PBEsol run on SrCeHg2 in P4/mmm finished: electronic density of states near the Fermi level (within about 0.4 eV) = 2.699 states/eV per atom, spin polarisation near the Fermi level = 58.18 %, largest local magnetic moment (spin contribution) = 0.848 μ_B
SCAN+rVV10 run on In2SbAs in P4/mmm finished: electronic density of states near the Fermi level (within about 0.4 eV) = 0.527 states/eV per atom, mixing energy relative to InAs and InSb in the Fm-3m structure = 43.80 meV per atom
HSEsol run on VTaCN in P31m finished: electronic density of states near the Fermi level (within about 0.4 eV) = 0.297 states/eV per atom
r2SCAN run on super-Cmcm indium monoantimonide, -1.2% uniaxial strain along [001] (remark: doubtful: it relaxed to a cell whose proportions differ from the given one's by over 8%) finished: electronic density of states near the Fermi level (within about 0.4 eV) = 0.374 states/eV per atom, strain-induced change in total energy = 0.404 meV per atom, longitudinal stress in uniaxial tension (+) or compression (−) = -0.535 GPa
r2SCAN run on WMoGe4 in P4/mmm finished: electronic density of states near the Fermi level (within about 0.4 eV) = 0.212 states/eV per atom
HISS run on V7Cr in P-4m2 finished: electronic density of states near the Fermi level (within about 0.4 eV) = 0.572 states/eV per atom, maximum phonon frequency at Γ (simulation cell) = 357.2 cm^-1, enthalpy of mixing ΔH_mix with respect to pure Pm-3n chromium and Pm-3n vanadium = -47.17 meV per atom
PBEsol run on Ba2MgInAl6 in C222 finished: electronic density of states near the Fermi level (within about 0.4 eV) = 0.289 states/eV per atom, Voigt–Reuss–Hill shear modulus = 34.93 GPa, E_VRH = 85.06 GPa, maximum phonon frequency at Γ (simulation cell) = 338.8 cm^-1, mixing energy relative to BaMgAl3 and BaInAl3 in the I-4m2 structure = -9.934 meV per atom, Poisson's ratio νH in the Hill approximation = 0.217
optB88-vdW run on TaVIr2O8 in Immm finished: electronic density of states near the Fermi level (within about 0.4 eV) = 0.393 states/eV per atom, spin polarisation near the Fermi level = 29.28 %, largest local magnetic moment (spin contribution) = 1.064 μ_B
HSE06 run on BaCa2LaNi in P4/mmm finished: electronic density of states near the Fermi level (within about 0.4 eV) = 0.716 states/eV per atom, maximum phonon frequency at Γ (simulation cell) = 173.3 cm^-1
HSE06 run on HfTi2S3 in P-62c finished: electronic density of states near the Fermi level (within about 0.4 eV) = 0.113 states/eV per atom, Voigt–Reuss–Hill shear modulus = 107.2 GPa, E_VRH = 262.1 GPa, maximum phonon frequency at Γ (simulation cell) = 393.2 cm^-1, mixing energy relative to TiS and HfS in the P-6m2 structure = 17.80 meV per atom, Poisson's ratio νH in the Hill approximation = 0.222
HSE06 run on LaCoNiAs2 in F222 finished: electronic density of states near the Fermi level (within about 0.4 eV) = 0.338 states/eV per atom, spin polarisation near the Fermi level = -2.41 %, largest local magnetic moment (spin contribution) = 1.844 μ_B
r2SCAN run on V5Cr in Cmmm finished: electronic density of states near the Fermi level (within about 0.4 eV) = 1.357 states/eV per atom
rev-vdW-DF2+U+SOC run on ThCr2Si2-type GdIr2Si2, -1% biaxial strain in the (001) plane finished: electronic density of states near the Fermi level (within about 0.4 eV) = 0.345 states/eV per atom, largest local magnetic moment (spin contribution) = 6.881 μ_B, maximum magnitude of the site-projected orbital moment = 0.001 μ_B
LDA run on Ta2GeP in Pc finished: electronic density of states near the Fermi level (within about 0.4 eV) = 0.590 states/eV per atom
HSE06 run on Zr3TaC in Pm-3m finished: electronic density of states near the Fermi level (within about 0.4 eV) = 0.794 states/eV per atom
WC run on Ca2NiPd in Immm finished: electronic density of states near the Fermi level (within about 0.4 eV) = 0.482 states/eV per atom